compound, system, functional, remark, "N 1s BE (vs. E_vac of the adsorbate-free surface, one-point calibration to experiment) [eV]", N 1s binding energy shift relative to the substrate peak [eV]
"NH2- and NH-covered beta-phase Si3N4(0001) (6.0 and 6.0 per nm², respectively)", "N atom (in Cl4H5HfN3Ta; bonded to H, Ta and Hf) of the adsorbed product of the step Hf-N-H* + TaCl5 → Hf-N-TaCl4* + HCl (earlier: HfCl4 binds at N-H and loses Cl as HCl, then NH3 replaces the grafted group's Cl with NH2, releasing HCl (three times)), adsorbate coverage of 0.67 per nm²", PBEsol ΔSCF on r²SCAN+rVV10 geometries, "its lab check passed, but had no case like this; the product may have lower forms", 400.08, -0.47